Task: estimate the CCSD(T)//ωB97X-D3(BJ) result for the gas-phase dissociative ionization e⁻ + AlMe(NMe2) → AlMe + NMe2⁺ (rearranged) + 2 e⁻ (remark: not checked against measurements).
Answer: thermodynamic threshold (T = 0 K) 8.13 eV

Q: What does ωB97M-V//ωB97X-D3(BJ) give for the gas-phase dissociative ionization e⁻ + TaO(OH)(OtBu)2 → Ta(OH)(OtBu)2⁺ + O + 2 e⁻ (remark: not checked against measurements)?
A: The thermodynamic threshold (T = 0 K) is 13.51 eV.

Q: What does PBE0-D3(BJ)//ωB97X-D3(BJ) give for the gas-phase dissociative ionization e⁻ + CrO2(OiPr)2 → CrO2(OiPr) + OiPr⁺ (rearranged) + 2 e⁻ (remark: not checked against measurements; the double hybrid and the other functionals disagree)?
A: The thermodynamic threshold (T = 0 K) is 8.64 eV.

Q: What does ωB97M-V//ωB97X-D3(BJ) give for the gas-phase dissociative ionization e⁻ + VCp(OH) → VCp + OH⁺ + 2 e⁻ (remark: not checked against measurements)?
A: The thermodynamic threshold (T = 0 K) is 18.45 eV.

Q: What does ωB97M-V//ωB97X-D3(BJ) give for the gas-phase dissociative ionization e⁻ + SbH(NEtMe)2 → Sb(NEtMe)2 + H⁺ + 2 e⁻ (remark: not checked against measurements)?
A: The thermodynamic threshold (T = 0 K) is 16.16 eV.

Task: estimate the PBE0-D3(BJ)//ωB97X-D3(BJ) result for the gas-phase dissociative ionization e⁻ + W(C2Me2)(CO)5 → W(C2Me2)(CO)4⁺ + CO + 2 e⁻ (C2Me2: 2-butyne) (remark: not checked against measurements).
Answer: thermodynamic threshold (T = 0 K) 8.28 eV

Task: estimate the CCSD(T)//ωB97X-D3(BJ) result for the gas-phase dissociative electron attachment e⁻ + RhCl(CO)3 → Rh(CO)3 + Cl⁻ (remark: not checked against measurements).
Answer: thermodynamic threshold (T = 0 K) 0.19 eV

Task: estimate the PBE0-D3(BJ)//ωB97X-D3(BJ) result for the gas-phase dissociative electron attachment e⁻ + Se(OH)(OtBu) → Se(OtBu)⁻ + OH (remark: not checked against measurements).
Answer: thermodynamic threshold (T = 0 K) 1.07 eV

Task: estimate the CCSD(T)//ωB97X-D3(BJ) result for the gas-phase dissociative electron attachment e⁻ + GeMe3(OMe) → GeMe3⁻ + OCH3 (remark: not checked against measurements).
Answer: thermodynamic threshold (T = 0 K) 2.88 eV

Q: What does PBE0-D3(BJ)//ωB97X-D3(BJ) give for the gas-phase dissociative ionization e⁻ + Y(OH)(OEt)2 → Y(OEt)2⁺ + OH + 2 e⁻ (remark: not checked against measurements)?
A: The thermodynamic threshold (T = 0 K) is 10.43 eV.

Task: estimate the CCSD(T)//ωB97X-D3(BJ) result for the gas-phase ion-pair formation e⁻ + GaCl2(OiPr) → GaCl(OiPr)⁺ + Cl⁻ + e⁻ (remark: not checked against measurements).
Answer: thermodynamic threshold (T = 0 K) 8.18 eV

Q: What does B2GP-PLYP-D3(BJ)//ωB97X-D3(BJ) give for the gas-phase ion-pair formation e⁻ + Mo(vtms)(CO)4 → Mo(vtms)(CO)3⁻ (rearranged) + CO⁺ + e⁻ (vtms: vinyltrimethylsilane) (remark: not checked against measurements; a structure keeps a stray imaginary mode)?
A: The thermodynamic threshold (T = 0 K) is 13.97 eV.

Q: What does ωB97M-V//ωB97X-D3(BJ) give for the gas-phase dissociative electron attachment e⁻ + PMe2(NEtMe) → PMe(NEtMe)⁻ + CH3 (remark: not checked against measurements)?
A: The thermodynamic threshold (T = 0 K) is 2.49 eV.

Task: estimate the CCSD(T)//ωB97X-D3(BJ) result for dissociative ionization of gaseous AlCl2(OCH2CF3) to AlCl2⁺ + OCH2CF3 + 2e⁻ by electron impact (remark: not checked against measurements).
Answer: thermodynamic threshold (T = 0 K) 12.97 eV

Q: What does PBE0-D3(BJ)//ωB97X-D3(BJ) give for dissociative electron ionization of gas-phase NbF5(thf) in which the charge goes to the released oxolane, with neutral NbF5 and 2 outgoing electrons (thf: tetrahydrofuran) (remark: not checked against measurements)?
A: The thermodynamic threshold (T = 0 K) is 10.13 eV.

Q: What does ωB97M-V//ωB97X-D3(BJ) give for the gas-phase dissociative electron attachment e⁻ + ScPhCl2 → ScPhCl⁻ (rearranged) + Cl (remark: not checked against measurements; spin-contaminated)?
A: The thermodynamic threshold (T = 0 K) is 4.18 eV.